Simulation summary

(10-10) NiIr surface (#166), 6.1 Å film / DFT (r2SCAN) / average nearest-neighbor distance: 2.488 Å / film thickness t from the outermost nuclear positions: 5.087 Å / shortest nearest-neighbor distance: 2.449 Å
(0 0 1) Co<sub>5</sub>MoTi<sub>6</sub> surface (#71), 12.6 Å film / DFT (PBEsol) / average nearest-neighbor distance: 2.481 Å / film thickness t from the outermost nuclear positions: 10.58 Å / shortest nearest-neighbor distance: 2.350 Å